DFT results

formula, case, functional, remark, result
amorphous SiO2 with 4.1 F per nm², "etch step (*O)SiF3 + CF2(g) → SiF3-CF2-*O (CF2 inserting into the Si-O back bond; once the site has reacted with 1 HF), at a site with one Si that starts bonded to F at 1.56, F at 1.57, F at 1.57 and O at 1.61 Å, whose 1.61 Å bond breaks, 1.45 nm² cell", r²SCAN+rVV10, "this method missed its lab check on barriers; one patch of a glass that a learned potential made; one site of one small amorphous model; the surface is metastable, as it has a lower form", reaction barrier measured from the adsorbed initial state 0.39 eV; relative TS energy (separated reactants = 0) 0.17 eV; E_a (reverse) 1.27 eV; ΔE‡_overall (maximum of E_j − E_i with state j after state i) 0.39 eV
bare Ru(0001), "C atom (bonded to 3 H and Si; one of 3 alike) of intact adsorbed SiMe3(NMe2), coverage 0.99 per nm²", PBEsol ΔSCF on r²SCAN+rVV10 geometries, "its lab check passed, but had no case like this; the hole is probably overscreened in this small cell; a charge-transfer final state, so the main line may lie higher", C 1s core-electron binding energy (CEBE) from E_F on a scale anchored to one measured line 284.99 eV
the gas-phase reaction ZnH(OMe) → Zn(OMe) + H, -, ωB97M-V//PBE0-D3(BJ), -, BDE_298 342.2 kJ mol⁻¹; reaction Gibbs free energy at 298 K and 1 bar 308 kJ mol⁻¹; reaction Gibbs free energy at 500 K and 1 bar 284 kJ mol⁻¹; reaction Gibbs free energy at 700 K and 1 bar 260 kJ mol⁻¹
the gas-phase reaction TaF4(OEt) → TaHF4 + MeCHO, -, transition-state theory on PBE0-D3(BJ), not checked against measurements; the saddle lies below the separated products, log10 of the high-pressure-limit unimolecular rate constant k∞ in s⁻¹ at 200 °C -8.6; log10 of the high-pressure-limit unimolecular rate constant k∞ in s⁻¹ at 300 °C -4.8; log10 of the high-pressure-limit unimolecular rate constant k∞ in s⁻¹ at 400 °C -2.1
Ag3 cluster on W(110), "lowest form found, unreacted with the surface", PBEsol, the same calculation in r2SCAN+rVV10 missed its lab check, "−E_form per atom of the adsorbed cluster, relative to isolated adatoms (positive = stable) 0.09 eV; energy required to detach a single atom from the cluster onto the bare surface as an isolated adatom 0.17 eV; formation energy per atom relative to the bulk metal -0.11 eV; cohesive energy per atom of the adsorbed cluster, including its bonding to the surface, vs. free atoms (positive = bound) 3.20 eV"
gas-phase dissociation GeF4(PMe3)⁻ (in loosely held pieces) → GeF3(PMe3) + F⁻, -, ωB97M-V//ωB97X-D3(BJ), not checked against measurements, 0 K dissociation energy 2.84 eV
"dissociative (e,2e) reaction of gas-phase AsH2I leading to neutral AsHI and the H⁺ ion", -, PBE0-D3(BJ)//ωB97X-D3(BJ), not checked against measurements, thermodynamic threshold energy at 0 K 16.46 eV
clean Cu(111), "reaction [C4H8S]H* + RuO4 → [C4H8S]ORuO2(OH)* at a full inhibitor layer of butanethiol (bound by BuSH → C4H9S* + ½ H2; 6.1 per nm²), 1.48 nm² cell", r²SCAN+rVV10, not checked against measurements, "reaction energy to the adsorbed products, relative to the separated reactants -1.25 eV"